Within transition-state theory on r2SCAN+rVV10, the reaction Mo(PhEt)(PhEt·H)* + H2 → Mo(PhEt·H)(H2)* + PhEt (with the co-reactant's H-H bond parted) on amorphous SiO₂ at 4.1 OH·nm⁻² bearing the O-Mo(PhEt)(PhEt·H)* species left when Mo(PhEt)2 reacts with O-H* and the H goes onto one ethylbenzene ring (in-plane cell area 1.45 nm², pressure of the gas 10 Pa) (remark: not checked against measurements; a lower path may exist; one patch of a glass that a learned potential made; the precursor's own reaction is doubtful; the slab has a lower form) is found to have a log k (base 10, k in s⁻¹) for the surface reaction from the adsorbed state at 250 °C of 1.4.
Within r2SCAN+rVV10, diethylzinc adsorbed on a full inhibitor layer of aniline (bound by aniline + OH* → C6H6N* + H2O; 4.2 per nm²), less one molecule per cell, on a-HfO₂ with a surface OH coverage of 6.7 per nm² (simulation cell cross-section 1.19 nm²) (remark: one patch of a glass that a learned potential made) is found to have a d_min(Zn_molecule–C_inhibitor) of 2.96 Å, a height of the precursor Zn atom above the topmost heavy atom of the undisturbed layer of -1.2 Å and a Bader charge of the adsorbate of -0.02 e.